We ran r2SCAN+DMFT at 600 K on V2B2O5 in Pna2_1, #33 and found that its proportion of states on the magnetic ions at the poorer edge of the DMFT band gap, defined as 0 if the gap is absent or set by a broad band is 91 %.
We ran r2SCAN+DMFT at 600 K with a fixed double counting on RuCr in Pmma, #51 (double counting: fixed, bands: r2scan, kelvin: 600) and found that its proportion of states on the magnetic ions at the poorer edge of the DMFT band gap, defined as 0 if the gap is absent or set by a broad band is 0.00 %.
When Ti8Ni2CaNaN12 in C2/m, #12 (u: 8.1, double counting: fixed, bands: r2scan, kelvin: 600) is calculated with r2SCAN+DMFT at 600 K with U = 8.1 eV and a fixed double counting, the proportion of states on the magnetic ions at the poorer edge of the DMFT band gap, defined as 0 if the gap is absent or set by a broad band is 0.00 %.
We ran r2SCAN+DMFT at 600 K with J = 0.53 eV and a fixed double counting on AlB2-type CrB2 in P6/mmm, #191 (j: 0.53, double counting: fixed, bands: r2scan, kelvin: 600) and found that its proportion of states on the magnetic ions at the poorer edge of the DMFT band gap, defined as 0 if the gap is absent or set by a broad band is 0.00 %.